Calculations on an O atom (bonded to 2 Ga and 1 Zn; 2.19 Å from the defect) at interstitial H (charge -1; as a hydroxyl; nearest metals Ga at 2.4 Å, Zn at 2.5 Å, Ga at 2.7 Å, Zn at 2.8 Å and Ga at 2.9 Å) in amorphous Ga-Zn oxide (Ga:Zn = 2:1) with HSE06 on r2SCAN geometries (remark: such values missed their lab check; a learned potential made the glass; metals trap two of the electrons; includes a lasting rearrangement of the glass) yield a C_Q(¹⁷O) of 5.32 MHz.
With LAK on r2SCAN geometries, we obtain for an O atom (bonded to 1 In and 2 Ga; 3.24 Å from the defect) at interstitial H (charge -1; as a hydroxyl; nearest metals Ga at 2.5 Å, In at 2.6 Å, In at 2.7 Å, In at 3.0 Å and In at 3.2 Å) in amorphous In-Ga-Zn-O (In:Ga:Zn = 2:3:1) (remark: such values missed their lab check; a learned potential made the glass; it may ionize in a larger cell; metals trap two of the electrons, and in HSE06 such forms are almost never as stable as charge +1) a C_Q(¹⁷O) of 4.63 MHz.
Calculations on an O atom (bonded to 3 In at 2.02 to 2.10 Å) in amorphous In-Zn-O with In:Zn = 5:1 (melt-quench model no. 4, without defects) with LAK on r2SCAN geometries (remark: such values missed their lab check; a learned potential made the glass) yield a C_Q(¹⁷O) of 4.58 MHz.
With LAK on r2SCAN geometries, we obtain for an O atom (bonded to 4 In at 2.10 to 2.31 Å) (the lower in coupling of 2 such) in a-In2O3 (melt-quench model no. 5, without defects) (remark: such values missed their lab check; a learned potential made the glass) a C_Q(¹⁷O) of 2.23 MHz.
Calculations on an O atom (bonded to 1 In, 1 Ga and 1 Zn; 2.91 Å from the defect) at interstitial H (charge -1; as H on metal; nearest metals Ga at 1.7 Å, In at 1.8 Å, Zn at 3.0 Å, In at 3.0 Å and Zn at 3.1 Å) in amorphous In-Ga-Zn-O (In:Ga:Zn = 2:1:2) with LAK on r2SCAN geometries (remark: such values missed their lab check; a learned potential made the glass; usually not the lowest form at this charge; includes a lasting rearrangement of the glass) yield a C_Q(¹⁷O) of 5.11 MHz.
With LAK on r2SCAN geometries, we obtain for an O atom (bonded to 1 In, 2 Ga and 1 Zn; 3.30 Å from the defect) at interstitial H (charge +1; as a hydroxyl; nearest metals Zn at 2.4 Å, Ga at 2.6 Å, In at 2.7 Å, Ga at 2.9 Å and Ga at 3.3 Å) in amorphous In-Ga-Zn oxide (In:Ga:Zn = 1:4:1) (remark: such values missed their lab check; a learned potential made the glass) a C_Q(¹⁷O) of 1.63 MHz.
With LAK on r2SCAN geometries, we obtain for an O atom (neighbours Zn at 1.94 Å (which has 4 O), Zn at 1.96 Å (4 O), Zn at 2.01 Å (4 O), Zn at 2.01 Å (3 O); 2.4 Å from the defect) at an O vacancy (charge 0; the missing O was bonded to 2 In and 1 Zn; nearest metals Zn at 1.2 Å, In at 1.9 Å, In at 2.1 Å, Zn at 3.2 Å and Zn at 3.4 Å) in amorphous In-Zn-O with In:Zn = 1:3 (remark: such values missed their lab check; a learned potential made the glass) a C_Q(¹⁷O) of -1.26 MHz and a quadrupole asymmetry parameter η of 0.76.
With LAK on r2SCAN geometries, we obtain for an O atom (of a hydroxyl; neighbours Ga at 1.85 Å (which has 4 O), Zn at 2.10 Å (4 O), Zn at 2.23 Å (3 O); H at 1.017 Å; 1.02 Å from the defect) at interstitial H (charge -1; as a hydroxyl; nearest metals Ga at 2.2 Å, Zn at 2.4 Å, Zn at 2.5 Å, Ga at 2.5 Å and Zn at 2.6 Å) in amorphous In-Ga-Zn-O (In:Ga:Zn = 1:2:1) (remark: such values missed their lab check; a learned potential made the glass; metals trap two of the electrons, and in HSE06 such forms are almost never as stable as charge +1; includes a lasting rearrangement of the glass) a C_Q(¹⁷O) of 4.63 MHz and a quadrupole asymmetry parameter η of 0.86.